Computed values

zinc-blende CdS (space group F-43m); full matrix elements in PBEsol, on HSE06's bands; mobility of electrons from a full-matrix-element calculation: 470 cm²/Vs
silver copper gallium selenide (AgCuGa2Se4) (space group I-4, no. 82); r2SCAN meta-GGA; E_f: -0.55 eV atom⁻¹
Lu6Te2S(102) surface (space group P21/c, no. 14); r2SCAN meta-GGA; specific surface energy: 1.01 J m⁻²
sodium thallium sulfide (NaTlS2) (space group Pna21, no. 33); r2SCANh; static dielectric constant: 9.5